Computed values

a-InGaZnO4 (cooling rate 3 K/ps), O atom (of those within 4 Å) whose 1s level changes most at interstitial H (charge -1) by LAK on r²SCAN geometries (remark: such values missed their lab check; a learned potential made the glass; most sites include a lasting rearrangement of the glass; most sites probably have a lower form) -> site-averaged magnitude of C_Q for ¹⁷O (28 sites) 3.61 MHz, smallest magnitude of C_Q = e²qQ/h for ¹⁷O among 28 sites 1.86 MHz, ¹⁷O C_Q magnitude (max of 28 sites) 5.55 MHz, ¹⁷O C_Q magnitude std. dev. (1σ, 28 sites) 1.03 MHz, mean magnitude of the ¹⁷O quadrupolar coupling constant C_Q over the 3 sites coordinated by 2 Ga and 1 Zn 4.07 MHz, size of the quadrupole coupling C_Q of ¹⁷O (mean over the 5 sites where it's bonded to 2 In, 1 Ga and 1 Zn) 3.17 MHz
amorphous In-Ga-Zn oxide (In:Ga:Zn = 1:3:2), hydroxyl's O at interstitial H (charge +1) by LAK on r²SCAN geometries (remark: such values missed their lab check; a learned potential made the glass) -> mean magnitude of the ¹⁷O quadrupolar coupling constant C_Q over the 3 sites coordinated by 1 In and 2 Zn 5.44 MHz
non-crystalline In–Ga–Zn oxide with [In]:[Ga]:[Zn] = 3:1:2, O atom (of those within 4 Å) whose 1s level changes most at an O vacancy (charge 0) by HSE06 on r²SCAN geometries (remark: such values missed their lab check; a learned potential made the glass; some sites may ionize in a larger cell; some sites include a lasting rearrangement of the glass) -> site-averaged magnitude of C_Q for ¹⁷O (18 sites) 3.23 MHz, smallest magnitude of C_Q = e²qQ/h for ¹⁷O among 18 sites 0.41 MHz, ¹⁷O C_Q magnitude (max of 18 sites) 6.25 MHz, ¹⁷O C_Q magnitude std. dev. (1σ, 18 sites) 1.40 MHz, mean magnitude of the ¹⁷O quadrupolar coupling constant C_Q over the 3 sites coordinated by 3 In and 1 Zn 1.85 MHz, size of the quadrupole coupling C_Q of ¹⁷O (mean over the 3 sites where it's bonded to 1 In, 1 Ga and 2 Zn) 3.07 MHz